[LDA] zinc-blende-type Al0.67Sc0.33N alloyed with B at a cation fraction of 4.17%, relaxed lattice parameters and positions (zero stress), one Al30Sc16B2N48 SQS, no configurational averaging (remark: not checked against measurements): a-axis lattice parameter = 4.465 Å
[r²SCAN+rVV10] unsupported 8-cation-layer (001) slab cleaved from ferroelectric o-HfO2 (Pca21), polar c axis, bare surfaces, positive and negative faces defined by the polarization before relaxation (remark: not checked against measurements; the film left that phase as it relaxed, and what it became depends on the search; the k-mesh can miss a band edge): ionization energy (IE) of the surface toward which the polarization points = 7.42 eV, E_vac − E_VBM at the negative polar surface = 7.42 eV, depth of the conduction band minimum below the vacuum level of the positive polar face = 3.19 eV, EA (negative polar face) = 3.19 eV, computed E_gap (counting any surface states) = 4.23 eV
[r2SCAN] MoSi2 in I4/mmm, Cu on Mo's site at the stacking fault on (110), with a shift of 1/4[1-11]: QTAIM charge of Cu in the site adjacent to the fault plane = 0.00 e, nearest-neighbour distance of Cu at the site closest to the fault plane = 2.425 Å, Q_Bader(Cu), far from the fault = 0.02 e, Cu nearest-neighbour distance far from the fault plane = 2.605 Å, ΔV_rel at a site remote from the fault plane = 0.0 Å^3
[r²SCAN ΔSCF on r²SCAN+rVV10 geometries] Ru(0001), with a quarter layer of O in hcp hollows (2×2), C atom (bonded to 3 H and N; C-N 1.41 Å; one of 2 alike) of intact adsorbed SiMe2(NMe2)2, coverage 0.99 per nm² (remark: not checked against measurements): C 1s XPS chemical shift vs. C bonded to 3 H and N in BDMADMS vapor with the adsorbate-free surface's work function added = -0.67 eV, initial-state part of the C 1s shift (relative to C bonded to 3 H and N in gaseous SiMe2(NMe2)2, after adding the adsorbate-free surface's work function) = 1.97 eV, final-state (screening) part of the C 1s shift (relative to C bonded to 3 H and N in gaseous SiMe2(NMe2)2, after adding the adsorbate-free surface's work function) = -2.64 eV
[r2SCAN] molecular N2 interstitial defect in low-density a-InGaZnO4 (5.53 g/cc), charge state 0, molecular N2, neither N atom bonded to a metal (remark: a learned potential made the glass): length of the N-N bond = 1.093 Å, highest harmonic vibrational frequency of the defect atoms (host fixed) = 2410 cm-1, mean Bader charge on those nitrogen atoms = -0.02 e
[harmonic transition-state theory on RPBE//rev-vdW-DF2] H2* → 2 H* on O-precovered Rh(111) (7.9 O/nm²), surface cell area 1.01 nm² (remark: the layer rearranges into a higher form than its reference, and a lower one may exist; the search may have missed a lower arrangement of the layer; getting through the layer probably has a higher barrier): base-10 logarithm of the forward reaction rate constant in s⁻¹ at 200 °C = 6.0, base-10 logarithm of the forward reaction rate constant in s⁻¹ at 300 °C = 6.7, base-10 logarithm of the forward reaction rate constant in s⁻¹ at 400 °C = 7.2, log10 of the reverse rate constant in s⁻¹ at 300 °C, per site at unit coverages = 9.2, common logarithm of the reaction probability per surface collision from the gas phase at 300 °C, layer blocking not included = -5.7
[ωB97M-V//r²SCAN+rVV10] OH- and H-passivated Si(100)-(2×1) with one of each on every dimer and the OH groups lined up on a single side of the row, reaction aniline → NHPh* + H* (by N-H scission, opening one of the surface's Si-Si bonds), 1.18 nm² supercell (remark: not checked against measurements): ΔE_rxn (separated reactants → adsorbed products, surface annealed) = -1.01 eV
[r²SCAN on HSE06 geometries] β-Si3N4, Ge atom occupying a Si lattice site (GeSi), charge -1, spin 1/2, about Cs symmetry, nucleus: Si with 4 N at 1.65 to 1.74 Å, 3.03 Å from the atom with the most spin, mean of 2 alike (remark: this charge is never the stable one; the isotropic part lacks core polarization): isotropic hyperfine interaction with the ²⁹Si nucleus = -41.0 MHz, anisotropic ²⁹Si hyperfine constant b (A∥ = a + 2b) = -4.54 MHz
[ωB97M-V/SMD//B3LYP-D4] aqueous cleavage of the Si-Si bond of SiH(OSiH3)2-SiH3 (a cluster model of silicon's native oxide) by HF, extra explicit waters: 3, etchant: 1 M, mechanism: associative (remark: this method missed its lab check): ΔE_el(separated reactants → reactant complex) = -22.3 kJ mol⁻¹, electronic energy of the first transition structure (Si–F formation accompanied by 2 H transfers) measured from the reactants at infinite separation = -11.7 kJ mol⁻¹, first-intermediate (adduct) electronic energy relative to the free reactants = -16.8 kJ mol⁻¹, electronic energy of transition state 2, where the silicon–silicon bond breaks, relative to infinitely separated reactants = 25.4 kJ mol⁻¹, electronic energy of the post-cleavage intermediate Int2 (new ligand on the central atom) relative to the separated-reactant asymptote = 13.4 kJ mol⁻¹, ΔE_elec of the third TS (2 H transfers) relative to the isolated reactants = 14.1 kJ mol⁻¹
[detailed balance with unit sticking on r²SCAN+rVV10//rev-vdW-DF2] Al(N(CH3)2)2Cp adsorbed on Al-terminated γ-TiAl(110) (remark: the same calculation in rev-vdW-DF2 missed its lab check on binding energies; the slab's lower magnetic state isn't used): desorption rate constant at 200 °C, log10(k/s⁻¹) = -7.7, desorption rate constant at 300 °C, log10(k/s⁻¹) = -2.7, desorption rate constant at 400 °C, log10(k/s⁻¹) = 0.7
[HSE06 + Boltzmann transport with a constant relaxation time] ZrIr intermetallic in Cmcm, No. 63, r²SCAN geometry, a < c < b setting (remark: the same calculation in r2SCAN missed its lab check on Hall coefficients for a constant mean free path; a component's sign depends on the scattering that is assumed; so anisotropic that a polycrystal's value can lie far from the mean): ordinary low-field Hall coefficient R_H for B ∥ a at 295 K (negative for electrons) = 19.1 ×10⁻¹⁰ m³/C, ordinary low-field Hall coefficient R_H for B ∥ b at 295 K (negative for electrons) = -0.356 ×10⁻¹⁰ m³/C, ordinary weak-field Hall coefficient at 295 K with the field along the c axis (negative for electron-like carriers) = 2.21 ×10⁻¹⁰ m³/C, directional mean of the ordinary Hall coefficient for ω_cτ ≪ 1 at 295 K (R_H < 0 for electrons) = 6.97 ×10⁻¹⁰ m³/C
[r²SCAN ΔSCF on r²SCAN+rVV10 geometries] α-cristobalite SiO2(101) with 4.9 single silanols per nm², surface O atom (bonded to Si, and to Zr of the adsorbate; 0.3 Å below the adsorbate-free surface's top heavy atom) beside the adsorbed product of the step O-Zr(C5H5)(NMe2)2* + H → O-Zr(C5H5)(NMe2)* + HNMe2 (earlier: ZrCp(NMe2)3 binds at O-H and loses NMe2 as HNMe2), coverage 0.61 per nm² (remark: its lab check passed, but had no case like this; the product may have lower forms): O 1s binding energy (referenced to the vacuum level of the adsorbate-free surface, calibrated to one measured line) = 536.26 eV, O 1s binding energy shift relative to the substrate peak = -1.71 eV, initial-state O 1s chemical shift referenced to the substrate signal = -0.96 eV, O 1s XPS shift due to final-state effects, measured from the substrate's own peak = -0.75 eV
[HSE06-D3(BJ) on r²SCAN+rVV10 geometries] a bilayer of MoSSe (S-Mo-Se from the bottom) on MoSSe (Se-Mo-S from the bottom) sliding from AbA BcB to AbA CaC stacking, sites lettered from the bottom, anions in capitals (remark: not checked against measurements): change in the electrostatic potential discontinuity, top-side minus bottom-side vacuum = 121.3 mV, switchable 2D polarisation (half the magnitude of the change in vertical dipole per unit area) = 0.537 pC/m
[r2SCAN] interstitial H near the interface of orthorhombic Hf0.5Zr0.5O2(100) on amorphous SiO2, 4.1 Å into the orthorhombic Hf0.5Zr0.5O2 from interface 1, bonded to 1 O at charge +1, bonded to 1 Hf + 1 Zr at charge -1 (remark: one site in one model; a metastable level in HSE06; the H stays a proton, with its electrons on the stack's own atoms; the same calculation in HSE06 missed its lab check): CTL (+1/0) relative to the o-Hf0.5Zr0.5O2 VBM = 4.33 eV, CTL (0/-1) relative to the o-Hf0.5Zr0.5O2 VBM = 1.80 eV
[harmonic transition-state theory on optB88-vdW//rev-vdW-DF2] N2H4* → NH2NH* + H* on Ir(111) at a MeCp precoverage of 1.9 nm⁻², surface cell area 1.61 nm² (remark: the same calculation in rev-vdW-DF2 missed its lab check on clean surfaces' barriers; any barrier to entering the layer is left out): common logarithm of the reaction probability per surface collision from the gas phase at 300 °C, layer blocking not included = -0.1
[ωB97M-V/C-PCM//B3LYP-D4] In–O bond-breaking step in the wet etching of In2O3 (modeled by the In(OH)2(H2O)-OIn(OH)2(H2O) cluster) by CH3COOH(aq), explicit solvation by 3 further H2O, 1 mol dm⁻³ etchant, mechanism in which the metal first coordinates the new ligand (remark: this method missed its lab check; includes the metal's uptake of water; the metal may hold too few waters; forms with a further bridge, which can be much lower, were left out): G_rel of the reactant complex (RC) at 25 °C, with the infinitely separated reactants set to zero = -63.7 kJ mol⁻¹, activation free energy from the separated reactants to the first transition state (In–O bond formation) at 25 °C = -57.6 kJ mol⁻¹, relative free energy of the pre-cleavage intermediate carrying a new non-aqua ligand on the metal (25 °C, sum of isolated reactants set to zero) = -80.2 kJ mol⁻¹, Gibbs energy of the second transition state relative to the separated reactants (In-O forms and In-O breaks, 25 °C) = -58.8 kJ/mol, Gibbs energy ΔG of the post-reactive complex relative to the reactants at infinite separation (25 °C) = -66.0 kJ mol⁻¹